Simulation summary

reaction Rh(acac)3* + H* → Rh(acac)2* + Hacac* on Si-terminated MnP-type RhSi(011) (axes b < a < c), Hacac: acetylacetone (enol), acac: acetylacetonate
functional: harmonic transition-state theory on RPBE//rev-vdW-DF2
remark: the path may rise further; only an estimate, as no saddle converged
log10 of the forward rate constant in s⁻¹ at 200 °C, per site at unit coverages: 3.7
log10 of the forward rate constant in s⁻¹ at 300 °C, per site at unit coverages: 5.6
log10 of the forward rate constant in s⁻¹ at 400 °C, per site at unit coverages: 6.9
base-10 logarithm of the per-site reverse rate constant in s⁻¹ at 300 °C and unit coverages: -18.2

amorphous In3GaZn2O8 with an amorphous Al2O3 overlayer, model's 2 Zn atoms bonded to five O in the amorphous In3GaZn2O8 in a stack
functional: PBEsol on HSE06 geometries
remark: atoms' shifts narrowly missed their lab check; one small model of the interface
average Zn 2p binding-energy shift in the initial-state approximation, referenced to the mean of the zinc atoms inside the amorphous In3GaZn2O8: 0.18 eV
lowest initial-state shift ΔE_B of the Zn 2p level relative to its mean in the interior of the amorphous In3GaZn2O8: -0.01 eV
highest initial-state Zn 2p CLS from the average line in the interior of the amorphous In3GaZn2O8: 0.36 eV

nickel disilicide (NiSi2) in Fm-3m, antisite silicon on the nickel sublattice
functional: PBEsol + dilute-defect thermodynamics
remark: not checked against measurements; the real crystal may never be dilute in its defects
effective E_f of the defect in stoichiometric material at low T: 1.16 eV

the gas-phase dissociative ionization e⁻ + AlCl3(NCMe) → AlCl3⁺ + MeCN + 2 e⁻, NCMe: acetonitrile
functional: CCSD(T)//ωB97X-D3(BJ)
remark: not checked against measurements
thermochemical reaction threshold ΔE(0 K): 12.76 eV

α-alumina in R-3c, aluminum-site vacancy, lowest-energy configuration for each charge state
functional: hybrid DFT (HSE06)
remark: not checked against measurements
relaxation volume in charge state -3 with the Fermi level at the valence band maximum: 6.6 Å³
charge-state -3 relaxation volume, Fermi level pinned to the conduction band edge: -18.0 Å³
slope of defect formation energy vs. (001) biaxial tensile strain, charge state -3, Fermi level at VBM: -342 meV/%
first derivative of the defect formation energy with respect to tensile strain, [100] uniaxial stress, q = -3, Fermi level pinned at the top of the valence band: -120 meV/%

TiN(100) (clean surface), intact adsorbed aniline, surface coverage 0.86 nm⁻²
functional: r2SCAN on r2SCAN+rVV10 geometries
work function with the adsorbate present: 2.27 eV

aluminum (Al) in Fm-3m, free-standing 2.96 nm thick (110) film, thickness of 21 atomic planes
functional: DFT (r2SCAN)
optimized spacing between layers 1 and 2, counted from the top surface: 1.310 Å
optimized spacing between layers 2 and 3, counted from the top surface: 1.458 Å
optimized spacing between layers 3 and 4, counted from the top surface: 1.381 Å

amorphous HfO2 with 6.7 OH per nm², tricarbonyl(trimethylenemethane)ruthenium adsorbed on a full inhibitor layer of acetylacetone (enol) (bound by Hacac + OH* → C5H7O2* + H2O; 3.3 per nm²), less one molecule per cell,, 1.19 nm² cell
functional: transition-state theory on optB88-vdW//r2SCAN+rVV10
remark: not checked against measurements; one patch of a glass that a learned potential made; with estimated vibrations
decadic logarithm of the molecular desorption rate constant in s⁻¹ at 150 °C: 11.0
decadic logarithm of the molecular desorption rate constant in s⁻¹ at 250 °C: 12.3
decadic logarithm of the molecular desorption rate constant in s⁻¹ at 350 °C: 13.1

Hf0.5Zr0.5O2:Cr (Pca2₁, 18.8% cation-site substitution, 4.69% of O sites vacant for charge balance), zero stress, one Hf13Zr13Cr6O61 special quasirandom structure (SQS)
functional: hybrid DFT (HSE06)
remark: not checked against measurements
calculated bandgap (counting any defect levels): 3.9 eV

amorphous In-Ga-Zn-O (In:Ga:Zn = 2:2:1), O atom (bonded to 1 In and 2 Ga; 3.40 Å from the defect) at interstitial H (charge -1; as a hydroxyl; nearest metals Zn at 2.3 Å, Ga at 2.4 Å, Ga at 2.4 Å, In at 2.8 Å and In at 2.9 Å)
functional: DFT (r2SCAN)
remark: such values missed their lab check; a learned potential made the glass; it may ionize in a larger cell; metals trap two of the electrons, and in HSE06 such forms are almost never as stable as charge +1
¹⁷O QCC (C_Q): 4.76 MHz
η (EFG): 0.16

Al2Ti in Cmmm, with b the longer of the a and b axes
functional: r2SCAN + SOC
remark: not checked against measurements
Sharvin conductance per unit area through the (111) plane: 0.417 ×10¹⁵ S/m²
average Sharvin conductance per unit area over all plane orientations: 0.399 ×10¹⁵ S/m²

gas-phase reaction Zr(vinyl)(OMe)3 → Zr(OMe)3 + vinyl
functional: a collision-limit estimate on PBE0-D3(BJ)
remark: not checked against measurements
log10 of an upper bound on the high-pressure rate constant in s⁻¹ at 200 °C: -16.1
log10 of an upper bound on the high-pressure rate constant in s⁻¹ at 300 °C: -9.9
log10 of an upper bound on the high-pressure rate constant in s⁻¹ at 400 °C: -5.5

4H-silicon carbide, boron–vacancy pair moving on the carbon sublattice, path: the lowest for long-range travel within one plane, charge -1
functional: hybrid DFT (HSE06)
remark: not checked against measurements
diffusion barrier: 4.20 eV

silicon-I, substitutional cerium impurity
functional: hybrid DFT (HSE06)
remark: not checked against measurements
most positive thermodynamically stable charge state: 1 e
lower limit of the stable charge states: -1 e

low-density amorphous structure of InGaZnO4 at 4.75 grams per cubic centimetre, Zn atom (bonded to 4 O; 3.92 Å from the defect) at an O vacancy holding one H (charge +1; as H on metal; the missing O was bonded to 1 In and 2 Ga; nearest metals In at 2.0 Å, Ga at 2.7 Å, Ga at 2.9 Å, Zn at 3.2 Å and Zn at 3.3 Å)
functional: DFT (r2SCAN)
remark: not checked against measurements; a learned potential made the glass; includes a lasting rearrangement of the glass; without the cell's charged background, about 0.2 eV higher per unit of positive charge; with the core hole its sign may differ
initial-state Zn 1s core-level binding energy shift relative to the Zn average in the defect-free film: 0.09 eV
Zn 1s BE shift (initial state only, same atom, defective minus pristine): -0.03 eV

an isolated pair of neutral Mg and Nb atoms, lowest electronic state found, relative to the separate atoms
functional: scalar-relativistic r2SCAN
remark: not checked against measurements
interaction potential at an internuclear distance of 1.1 Å: 65.97 eV
interaction potential at an internuclear distance of 1.2 Å: 44.46 eV
interaction potential at an internuclear distance of 1.3 Å: 29.93 eV
interaction potential at an internuclear distance of 1.4 Å: 20.44 eV
interaction potential at an internuclear distance of 1.5 Å: 14.18 eV
interaction potential at an internuclear distance of 1.6 Å: 9.848 eV